We ran HSE on interstitial Ru in 4H-SiC [P63mc] (4H polytype, charge +1, spin 1/2, about Cs symmetry) and found that its combined contribution of all carbon atoms to the net spin magnetisation is 0.17 electrons, its combined contribution of all ruthenium atoms to the net spin magnetisation is 0.55 electrons and its combined contribution of all silicon atoms to the net spin magnetisation is 0.28 electrons.

When a Zn atom (bonded to 4 O at 1.94 to 2.00 Å) (the 3rd highest in coupling of 3 such) in amorphous Ga-Zn-O with Ga:Zn = 1:5 (defect-free, quenched sample 7) is calculated with r²SCAN (remark: such values missed their lab check; a learned potential made the glass), the C_Q(⁶⁷Zn) is -11.3 MHz and the EFG asymmetry parameter η is 0.76.

We ran r²SCAN on a struck W lattice atom in tungsten(IV) selenide (2H polytype, bonded to 6 Se, 150-atom cell at 0 K, at r2SCAN+rVV10's lattice, kicked about 3° off [10-10], 65° from pointing at a bonded neighbour, on a line that passes 1.5 Å from the W atom 2.9 Å ahead, one trajectory after a recoil of 29.7 eV) (remark: not checked against measurements) and found that its stored energy E<sub>stored</sub> of the displacement damage after structural relaxation is 9.06 eV.

We ran RPBE//r2SCAN+rVV10 on the reaction O(surface) + Cl2(g) → 2 Cl(surface) + 1/2 O2(g) on initially bare monoclinic WO<sub>3</sub> (001) surface after exchanging 2.8 O nm⁻² for 2 Cl apiece (1.08 nm² cell) (remark: not checked against measurements) and found that its mean reaction energy between zero coverage and this coverage is 0.95 eV.

We ran LAK ΔSCF on r2SCAN geometries on an O atom (of a hydroxyl; neighbours In at 2.05 Å (which has 6 O), In at 2.12 Å (6 O); H at 0.978 Å; 0.98 Å from the defect) at interstitial H (charge +1; as a hydroxyl; nearest metals Ga at 2.3 Å, In at 2.5 Å, Zn at 2.5 Å, In at 2.8 Å and In at 3.4 Å) in a-InGaZnO<sub>4</sub> (remark: a learned potential made the glass; includes a lasting rearrangement of the glass; without the cell's charged background, about 0.2 eV higher per unit of positive charge) and found that its O 1s core-level shift (CLS) from the mean O binding energy in the pristine film is 0.67 eV.

We ran HSE on an Al substitutional on Ti (Al<sub>Ti</sub>) in rutile titanium(IV) oxide [P4<sub>2</sub>/mnm] (net spin 1 μB at charge 0 and 0 μB at charge -1) (remark: depends on the cell's size; such barriers missed their lab check, and real ones can be far lower) and found that its electron capture barrier E<sub>b</sub> (classical, CCD, initial charge state q = 0) is 0.63 eV.

We ran G0W0@ωB97X-D3(BJ)//ωB97X-D3(BJ) on gaseous SnMe3(OSiMe3) (name: trimethyl(trimethylsiloxo)tin) (remark: not checked against measurements) and found that its binding energy of the occupied level numbered 2 from the HOMO, degenerate sets counted once is 10.0 eV, its binding energy of the occupied level numbered 3 from the HOMO, degenerate sets counted once is 10.5 eV, its binding energy of the occupied level numbered 4 from the HOMO, degenerate sets counted once is 11.9 eV, its binding energy of the occupied level numbered 5 from the HOMO, degenerate sets counted once is 12.2 eV, its binding energy of the occupied level numbered 6 from the HOMO, degenerate sets counted once is 13.3 eV and its binding energy of the occupied level numbered 7 from the HOMO, degenerate sets counted once is 13.6 eV.

When adsorption structure of TiF<sub>4</sub> on bare, non-hydroxylated m-HfO<sub>2</sub>(-111) (coverage 0.76 per nm², intact) is calculated with r2SCAN+rVV10 (remark: not checked against measurements), the binding energy to the surface (negative if bound) is -3.11 eV.

When Au substituting for Pd in amorphous Pd<sub>80</sub>Si<sub>20</sub> (mean over sites) is calculated with PBEsol on r2SCAN geometries (remark: the same calculation in r2SCAN missed its lab check; a learned potential made the glass; sites were chosen for an easy hop of the host's atom), the difference in vacancy-mediated diffusion activation energy from Pd self-diffusion, taken as barrier difference less vacancy binding energy is -0.16 eV.

We ran RPBE//r2SCAN+rVV10 on the reaction NH2* + H2S → SH* + NH3 (surface group's replacement) on amorphous Si2N2O with 1.7 NH2, 3.4 OH and 3.4 NH per nm² (1.18 nm² cell) (remark: not checked against measurements; a higher saddle may lie on the way; its edge-sharing tetrahedra may be unusually reactive; one patch of a glass that a learned potential made; the by-product is still bonded) and found that its reverse barrier height measured from the adsorbed product state is 0.12 eV.

When F on O's site in amorphous In-Zn oxide (In:Zn = 1:3) (mean over sites) is calculated with HSE (remark: a learned potential made the glass; not checked against measurements; a lower hop is often missed; one hop doesn't show how mobile it is), the lowest single-jump migration energy of F (charge +1) is 1.62 eV.

We ran ωB97M-V//ωB97X-D3(BJ) on gaseous Ti(GeH3)(NMe2)3 (name: tris(dimethylamido)(germyl)titanium) and found that its root-mean-square radius of the orbital emptied on vertical ionisation is 1.7 Å.